With PBE0, we obtain for tetragonal MgHfF6 (space group P4/mmm) a magnetic moment of 0.00 μB/atom. Calculations on Na2PdP (space group R3m) with DFT-r2SCAN yield a magnetic moment of 0.00 μB/atom. With DFT-PBE, we obtain for rhombohedral Na2Yb7As6 (space group R-3) a magnetic moment of 0.10 μB/atom. Calculations on monoclinic TlLu(PO4)2 (space group C2/m) (compare: mixture) with PBEsol against the same mixture yield an energy in PBEsol above the mixture of its competing phases of 44 meV per atom.